Simulation summary

Ge(100)-(2×1) surface with one OH and one H per dimer (all OH on the same side of the dimer row), etch step (*Ge)2(*GeH)Ge(OH) + HBr(g) → (*Ge)2GeBr(OH) + *GeH2 (HBr breaking the Ge-Ge dimer bond), at the Ge that starts bonded to O at 1.80, Ge at 2.44, Ge at 2.45 and Ge at 2.51 Å, whose 2.51 Å bond breaks, 1.28 nm² cell
functional: r²SCAN+rVV10
remark: this method missed its lab check on barriers; a higher saddle may lie on the way
transition-state energy relative to the separated reactants: 0.63 eV
energy barrier for the reverse reaction: 1.50 eV

amorphous GeS2, reaction S-S + CH3OH → S-OCH3 + H-S of one molecule with one S-S bond, at one 2.05 Å bond picked as typical, with the attacked S bonded to 1 S and 1 Ge, and the leaving S to 1 S and 1 Ge at an angle of 101° to the bond
functional: r²SCAN on r²SCAN+rVV10 geometries
remark: barely checked against measurements; a learned potential made the glass; probably about 0.2 eV too low, to judge by coupled cluster on molecules; the highest of 2 saddles
transition-state energy relative to the gas-phase molecule and pristine glass: 2.80 eV
E_act with respect to the molecule's most favorable state next to the bond: 2.72 eV

hydrogenated amorphous silicon carbide (SiC:H) with 42% H (modelled as Si40C44H60), reaction Si-C + HCl → Si-Cl + H-C of one molecule with one Si-C bond, at one 1.92 Å bond picked as typical, with the attacked Si bonded to 4 C, and the leaving C to 2 H and 2 Si at angles of 103°, 109° and 120° to the bond
functional: r²SCAN on r²SCAN+rVV10 geometries
remark: barely checked against measurements; the glass is a bond-switching model; probably about 0.2 eV too low, to judge by coupled cluster on molecules
transition-state energy relative to the gas-phase molecule and pristine glass: 3.12 eV
E_act with respect to the molecule's most favorable state next to the bond: 0.43 eV

glassy Na2Si2O5, reaction Na-O + NH3 → Na-NH2 + H-O of one molecule with one Na-O bond, at one 2.33 Å bond picked as typical, with the attacked Na bonded to 5 O, and the leaving O to 1 Si and 3 Na at angles of 94°, 101° and 113° to the bond
functional: r²SCAN+rVV10
remark: barely checked against measurements; a learned potential made the glass; other bonds change too; probably about 0.2 eV too low, to judge by coupled cluster on molecules; the search is unsure in glasses with a metal; the attacked bond doesn't fully break
transition-state energy relative to the gas-phase molecule and pristine glass: 1.79 eV
E_act with respect to the molecule's most favorable state next to the bond: 2.14 eV

glassy Si4O5N2, reaction Si-O + HCl → Si-Cl + H-O of one molecule with one Si-O bond, mean over 3 typical bonds
functional: PBE0-D3(BJ) on r²SCAN+rVV10 geometries
remark: barely checked against measurements; a learned potential made the glass; probably about 0.2 eV too low, to judge by coupled cluster on molecules; many such bonds gave no path; at some sites the attacked bond doesn't fully break; at some sites a higher saddle may lie on the way
transition-state energy relative to the gas-phase molecule and pristine glass: 1.65 eV
E_act with respect to the molecule's most favorable state next to the bond: 1.24 eV

glassy ZnSnO3, reaction Zn-O + NH3 → Zn-NH2 + H-O of one molecule with one Zn-O bond, at one 1.96 Å bond picked for a low product, with the attacked Zn bonded to 4 O, and the leaving O to 3 Zn and 1 Sn at angles of 98°, 109° and 148° to the bond
functional: r²SCAN on r²SCAN+rVV10 geometries
remark: barely checked against measurements; a learned potential made the glass; other bonds change too; probably about 0.2 eV too low, to judge by coupled cluster on molecules; the search is unsure in glasses with a metal; the attacked bond doesn't fully break; includes a lasting rearrangement of the glass
transition-state energy relative to the gas-phase molecule and pristine glass: 1.97 eV

hydroxylated monoclinic HfO2(-111), with 2.3 terminal OH and 2.3 bridging OH per nm², reaction O-H* + MgCp2 → O-Mg(C5H5)* + CpH (first ligand exchange), 1.31 nm² cell
functional: RPBE//r²SCAN+rVV10
remark: r2SCAN+rVV10 missed its lab check on barriers; a higher saddle may lie on the way; a lower path may exist; other bonds change too
transition-state energy relative to the separated reactants: 0.84 eV
reverse energy barrier from the product state before desorption: 0.89 eV

glassy Si2N2O, reaction Si-O + H2S → Si-SH + H-O of one molecule with one Si-O bond, mean over 3 typical bonds
functional: rev-vdW-DF2 on r²SCAN+rVV10 geometries
remark: barely checked against measurements; a learned potential made the glass; probably about 0.2 eV too low, to judge by coupled cluster on molecules; at some sites the attacked bond doesn't fully break; at some sites a higher saddle may lie on the way
transition-state energy relative to the gas-phase molecule and pristine glass: 3.54 eV

glassy Ta2O5, reaction Ta-O + HCl → Ta-Cl + H-O of one molecule with one Ta-O bond, lowest found in a search over such bonds
functional: PBE0-D3(BJ) on r²SCAN+rVV10 geometries
remark: barely checked against measurements; a learned potential made the glass; probably about 0.2 eV too low, to judge by coupled cluster on molecules; the search is unsure in glasses with a metal; the molecule may have easier ways to react; the attacked bond doesn't fully break; a higher saddle may lie on the way
transition-state energy relative to the gas-phase molecule and pristine glass: 0.40 eV

hydroxylated hexagonal-phase La2O3 (0001) (OH coverage = 10.0 nm⁻²), reaction O-H* + WF6 → O-WF5* + HF (first ligand exchange), 1.20 nm² cell
functional: rev-vdW-DF2//r²SCAN+rVV10
remark: r2SCAN+rVV10 missed its lab check on barriers; a higher saddle may lie on the way; other bonds change too
transition-state energy relative to the separated reactants: -1.90 eV
energy barrier of the reverse surface reaction, from adsorbed products: 0.80 eV

glassy Zr2Al2O7, reaction Zr-O + NH3 → Zr-NH2 + H-O of one molecule with one Zr-O bond, lowest found in a search over such bonds
functional: PBE0-D3(BJ) on r²SCAN+rVV10 geometries
remark: barely checked against measurements; a learned potential made the glass; probably about 0.2 eV too low, to judge by coupled cluster on molecules; the search is unsure in glasses with a metal; the attacked bond doesn't fully break
transition-state energy relative to the gas-phase molecule and pristine glass: 0.91 eV

glassy CaMgSi2O6, reaction Mg-O + NH3 → Mg-NH2 + H-O of one molecule with one Mg-O bond, at one 2.01 Å bond picked for a low transition state, with the attacked Mg bonded to 4 O, and the leaving O to 1 Si, 2 Mg and 1 Ca at angles of 87°, 113° and 126° to the bond
functional: PBE0-D3(BJ) on r²SCAN+rVV10 geometries
remark: barely checked against measurements; a learned potential made the glass; other bonds change too; probably about 0.2 eV too low, to judge by coupled cluster on molecules; the search is unsure in glasses with a metal
transition-state energy relative to the gas-phase molecule and pristine glass: 0.83 eV
E_act with respect to the molecule's most favorable state next to the bond: 1.29 eV

amorphous SiO2 surface with 4.1 OH nm⁻², etch step (*O)SiF3 + HF(g) + NH3(g) → *OH + NH3(g) + SiF4(g) (HF breaking the last Si-O back bond, with NH3 as the proton's relay; once the site has reacted with 2 HF), at a site where one Si atom starts bonded to F at 1.57, F at 1.57, F at 1.57, O at 1.59 Å, 1.45 nm² cell
functional: ωB97M-V//r²SCAN+rVV10
remark: r2SCAN+rVV10 missed its lab check on barriers; a higher saddle may lie on the way; a lower path may exist; a structure isn't fully relaxed; one patch of a glass that a learned potential made; one site of one small amorphous model; the saddle covers only a later part of the step; the saddle may be that of another motion; the surface is metastable, as it has a lower form
transition-state energy relative to the separated reactants: -0.78 eV

organosilica glass (SiCOH) with Si:CH3 = 3:1 (model composition Si30C10O55H30), reaction Si-CH3 + CH3OH → Si-OCH3 + CH4 of one molecule with one Si-CH3 bond, at one 1.83 Å bond picked as typical, with the attacked Si bonded to O at 1.61, O at 1.63, O at 1.65 and C at 1.83 Å, and the leaving C to 3 H and 1 Si at angles of 110°, 111° and 112° to the bond
functional: r²SCAN on r²SCAN+rVV10 geometries
remark: barely checked against measurements; the glass is a bond-switching model; probably about 0.2 eV too low, to judge by coupled cluster on molecules
transition-state energy relative to the gas-phase molecule and pristine glass: 1.94 eV
E_act with respect to the molecule's most favorable state next to the bond: 2.16 eV

Si(110) terminated with one F per outermost Si atom, etch step (*Si)SiF3 + Cl(g) → *Si• + SiClF3(g) (Cl• breaking the last Si-Si back bond; once the site has reacted with 2 F2), 1.25 nm² cell
functional: RPBE//r²SCAN+rVV10
remark: r2SCAN+rVV10 missed its lab check on barriers; a barrierless path may exist; semilocal DFT tends to lower or remove radicals' barriers; without the halogen atom's spin-orbit coupling
transition-state energy relative to the separated reactants: 0.31 eV

amorphous SiOCN containing 11 atomic percent hydrogen (modeled as Si40O40N18C10H14), reaction Si-O + HCl → Si-Cl + H-O of one molecule with one Si-O bond, at one 1.62 Å bond picked as typical, with the attacked Si bonded to 3 O and 1 N, and the leaving O to 2 Si at an angle of 120° to the bond
functional: r²SCAN on r²SCAN+rVV10 geometries
remark: barely checked against measurements; the glass is a bond-switching model; probably about 0.2 eV too low, to judge by coupled cluster on molecules; the attacked bond doesn't fully break; a higher saddle may lie on the way
transition-state energy relative to the gas-phase molecule and pristine glass: 2.12 eV
E_act with respect to the molecule's most favorable state next to the bond: 2.06 eV

clean GaAs(001)-(2×4)β2, reaction Sb(CH3)3(g) → Sb(CH3)2* + CH3* (dissociative adsorption) at the two atoms of one dimer (bare As and bare As), the dimer is a top one, 2.55 nm² cell
functional: rev-vdW-DF2//r²SCAN+rVV10
remark: r2SCAN+rVV10 missed its lab check on barriers; a higher saddle may lie on the way
transition-state energy relative to the separated reactants: 1.78 eV
activation energy for the back reaction: 1.07 eV

amorphous organosilica (SiCOH) with a quarter of its siloxane linkages replaced by Si-CH2-Si (represented by Si32C16O48H32), reaction Si-C + CH3OH → Si-OCH3 + H-C of one molecule with one Si-C bond, at one 1.86 Å bond picked for a low transition state, with the attacked Si bonded to 3 O and 1 C, and the leaving C to 2 H and 2 Si at angles of 108°, 111° and 114° to the bond
functional: PBE0-D3(BJ) on r²SCAN+rVV10 geometries
remark: barely checked against measurements; the glass is a bond-switching model; probably about 0.2 eV too low, to judge by coupled cluster on molecules
transition-state energy relative to the gas-phase molecule and pristine glass: 1.60 eV
E_act with respect to the molecule's most favorable state next to the bond: 2.03 eV

glassy As2Se3, reaction Se-Se + H2 → Se-H + H-Se of one molecule with one Se-Se bond, at one 2.37 Å bond picked for a low transition state, with the attacked Se bonded to 1 Se and 1 As, and the leaving Se to 1 Se and 1 As at an angle of 86° to the bond
functional: r²SCAN on r²SCAN+rVV10 geometries
remark: barely checked against measurements; a learned potential made the glass; other bonds change too; probably about 0.2 eV too low, to judge by coupled cluster on molecules
transition-state energy relative to the gas-phase molecule and pristine glass: 1.42 eV
E_act with respect to the molecule's most favorable state next to the bond: 1.27 eV

SiN:H (Si-rich, amorphous, H content 13 at.%, model Si52N56H16), reaction Si-H + HBr → Si-Br + H2 of one molecule with one Si-H bond, at one 1.48 Å bond picked for a low transition state, with the attacked Si bonded to 1 H and 3 N, and the leaving H to 1 Si
functional: rev-vdW-DF2 on r²SCAN+rVV10 geometries
remark: barely checked against measurements; the glass is a bond-switching model; probably about 0.2 eV too low, to judge by coupled cluster on molecules
transition-state energy relative to the gas-phase molecule and pristine glass: 0.58 eV
E_act with respect to the molecule's most favorable state next to the bond: 0.98 eV

hydroxylated wurtzite ZnO(0001) (5.6 bridging OH nm⁻²), reaction O-H* + SiH(NMe2)3 → O-SiH(NMe2)2* + HNMe2 (first ligand exchange), 1.08 nm² cell
functional: RPBE//r²SCAN+rVV10
remark: r2SCAN+rVV10 missed its lab check on barriers; a higher saddle may lie on the way; the polar slab has an unscreened field
transition-state energy relative to the separated reactants: 1.26 eV
E_rev‡, largest minimum-to-saddle rise: 0.76 eV

4H-SiC(000-1) surface with each topmost C atom terminated by one H atom, etch step (*Si)3CH + NF2(g) → (*Si)3C• + NHF2(g) (NF2• taking H), 0.98 nm² cell
functional: HSE06-D3(BJ)//r²SCAN+rVV10
remark: this method missed its lab check on barriers; on the hexagonally stacked one of this polytype's two terraces; semilocal DFT tends to lower or remove radicals' barriers
transition-state energy relative to the separated reactants: 0.76 eV

glassy InGaZnO4, reaction In-O + H2 → In-H + H-O of one molecule with one In-O bond, at one 2.2 Å bond picked for a low transition state, with the attacked In bonded to 5 O, and the leaving O to 2 Zn and 2 In at angles of 103°, 104° and 105° to the bond
functional: r²SCAN+rVV10
remark: barely checked against measurements; a learned potential made the glass; other bonds change too; probably about 0.2 eV too low, to judge by coupled cluster on molecules; the search is unsure in glasses with a metal; reducing the cations instead may be far more favourable; includes a lasting rearrangement of the glass
transition-state energy relative to the gas-phase molecule and pristine glass: 0.97 eV

amorphous Al2SiO5, reaction Si-O + HCl → Si-Cl + H-O of one molecule with one Si-O bond, lowest found in a search over such bonds
functional: PBE0-D3(BJ) on r²SCAN+rVV10 geometries
remark: barely checked against measurements; a learned potential made the glass; probably about 0.2 eV too low, to judge by coupled cluster on molecules; the search is unsure in glasses with a metal; the molecule may have easier ways to react; the attacked bond doesn't fully break; includes a lasting rearrangement of the glass
transition-state energy relative to the gas-phase molecule and pristine glass: 0.88 eV